Simulation summary

crystal, system, functional, remark, result
gaseous bis(hexafluoroacetylacetonato)palladium (Pd(hfac)2), "C atom (bonded to H and 2 C; one of 2 alike), molecule in isolation", r2SCAN on r2SCAN+rVV10 geometries, -, "C Bader charge (ground state) 0.23 e; C Bader charge (core-hole state, incl. hole charge) -1.24 e"
CH2C(C)C/Ru(10-15), -, rev-vdW-DF2, this method missed its lab check, reaction energy of formation from gaseous CH4 and gaseous H2 3.85 eV